| compound | space group | case | theory | remark | result |
|---|---|---|---|---|---|
| Hf2N2S | Immm | interstitial Hf, in the growth that favours it most | r²SCAN with HSE06 band edges | further charges may be stable | formation energy with Fermi level at valence band top (charge +4) -3.93 eV; formation energy with Fermi level at valence band top (charge +3) -2.94 eV; formation energy with Fermi level at valence band top (charge +2) -1.63 eV; formation energy with Fermi level at valence band top (charge +1) 0.56 eV |
| YPdSn | Pnma | neutral vacant tin site (VSn), under tin-rich conditions | r2SCAN | - | formation energy 2.81 eV |
| (110) Y5Mg24 surface | I-43m | top layer 2 Mg, then YMg2 | r2SCAN | - | surface energy 0.85 J/m² |
| 2H-MoS2 | P63/mmc | phosphorus interstitial (P_{i}), defect formation energy minimized over growth conditions | r²SCAN+rVV10 with HSE06 band edges | - | formation energy with Fermi level in mid gap 2.87 eV |
| MgCd7O8 | P3m1 | interstitial H | HSE06 | - | transition level above valence band (+1/0) 1.44 eV; transition level below conduction band (+1/0) 0.02 eV |
| MoNiP | P-62m | neutral vacant nickel site (VNi), under nickel-rich conditions | r2SCAN | - | unrelaxed formation energy 1.05 eV; change of net moment 0.0 μB |
| Ti3NbN4 | Pm-3m | dilute-limit Au incorporation | r2SCAN | it replaces N; with a chemical potential of -2.2 eV for the replaced atom | heat of solution from its element 4.86 eV |
| (210) PdAsSe surface | P213 | top layer As, then As | r2SCAN | - | work function 4.96 eV |